Calculated properties

Ru4GaAl4Ge in P4mm | DFT (r2SCAN) | elastic shear modulus 117 GPa | Young's modulus 293 GPa
Na₇Y₂(P₃O₁₀)(P₂O₇)₂ in P2/c, No. 13 | hybrid DFT (HSE06) | calculated lowest direct bandgap 6.75 eV
CsPd2Rh2O8 in C2/m, (10-1) surface | DFT (r2SCAN) | workfunction 4.0 eV
Ag2GeO3 in P212121, neutral O vacancy, O-rich | DFT (r2SCAN) | defect formation enthalpy ΔHf 2.1 eV
Li2TlCa4InO8 in I4mm, gap: HSE06, wavelength: 589, thickness: 500 | r2SCAN+rVV10 with independent particles and HSE06's gap, at long wavelengths | long-wavelength refractive index (IPA) 2.11 | independent-particle birefringence Δn in the long-wavelength limit 0.072
half-Heusler HfPtGe | r2SCANh | ΔHf -1.1 eV per atom
Y₅Ge₄ in Cmce, No. 64 | DFT (r2SCAN) | bulk elastic modulus 75 GPa
Na₅TlC₁₂(BH₄)₂ in P2₁/m, No. 11 | r2SCAN+rVV10 | bulk elastic modulus 60 GPa
Be₇HgPo₄Te₄ in C2, No. 5 | DFT (r2SCAN) | elastic shear modulus 33 GPa | Young's modulus 81 GPa
AgAl₅S₈ in P4₃32, No. 212, point defect Hᵢ | the study of a defect (r2SCAN, against HSE06's band edges) | defect formation energy for a midgap Fermi level, minimized over the allowed atomic chemical potentials 1.54 eV
Ba2Rh2Cu4P5 in I4/mmm | DFT (r2SCAN) | calculated E_gap 0.0 eV
NaCaBiMoO₆ in Pna2₁, No. 33 | DFT (r2SCAN) | net magnetization 0.0 μB per atom
KZr₂O₂N in P6̄m2, No. 187 | DFT (r2SCAN) | ρ_calc 5.50 g/cm³ | energy relative to competing phases 51 meV atom⁻¹ | E_coh 6.25 eV per atom | density of states at the Fermi level 0.01 per eV per atom
trisodium vanadate (310) in Pnma, No. 62 | DFT (r2SCAN) | specific surface energy 0.4 J/m²
Li4Sr4Ga3AlN8 in P1 | DFT (r2SCAN) | calculated E_gap 2.6 eV
orthorhombic bismuth trisulfide, neutral point defect V_{S}, S-rich | DFT (r2SCAN) | defect formation enthalpy ΔHf 1.8 eV
Nb₅GaGe₃ (101̄0) in P6₃/mcm, No. 193 | DFT (r2SCAN) | specific surface energy 1.8 J/m²
Ni2SnRe2TeO14 in P3, (0001) surface | r2SCAN+U+rVV10 | VBM depth below vacuum (semi-local functional) 9.25 eV | E_vac − E_CBM (semilocal DFT) 5.90 eV
ScHfFeCoSi₂ in Pmn2₁, No. 31 | DFT (r2SCAN) | cell volume per atom 15 Å^3/atom
Zr₁₃Pd₁₁Cu₂Pb₁₃ in R3, No. 146 | DFT (r2SCAN) | elastic shear modulus 52 GPa | Young's modulus 135 GPa
Na₃Sb₃O₆(AsO₄)₂ in P2₁/c, No. 14 | DFT (r2SCAN) | cell volume per atom 13 Å^3/atom
Mg2PtGa in Fm-3m | DFT (r2SCAN) | bulk elastic modulus 91 GPa
Mn₂Cu₂In₃ (100) in Pnma, No. 62 | DFT (r2SCAN) | workfunction 4.1 eV
Cd₂ZnS₃ in Cmc2₁, No. 36 | hybrid DFT (HSE06) | calculated E_gap 2.5 eV
LiPt2Al in Fm-3m, (110) surface | DFT (r2SCAN) | CO₂ adsorption energy ΔE_ads in the molecular state from r2SCAN -0.78 eV
RbInAsTe in Cmcm | hybrid DFT (HSE06) | calculated E_gap 1.6 eV
Sc₄C₂SbH₂ in P6₃/mmc, No. 194 | DFT (r2SCAN) | ΔHf -0.8 eV per atom
Ni2Pt7 in P-31m | DFT (r2SCAN) | bulk elastic modulus 247 GPa
Li₄CdGe₂Te₂Se₅ in Cc, No. 9 | r2SCAN+rVV10 | cell volume per atom 26 Å^3/atom
Fe₆Sn₂B (101̄0) in P6̄2m, No. 189 | DFT (r2SCAN) | specific surface energy 1.0 J/m²
Sr₆Zn₃In₂Sn₂Se₁₆ in I2₁3, No. 199 | r2SCAN+rVV10 | ρ_calc 5.05 g/cm³ | energy relative to competing phases 36 meV atom⁻¹ | E_coh 3.83 eV per atom
B₆AsP₅ (111̄) in C2, No. 5 | DFT (r2SCAN) (remark: may be polar) | specific surface energy 2.2 J/m²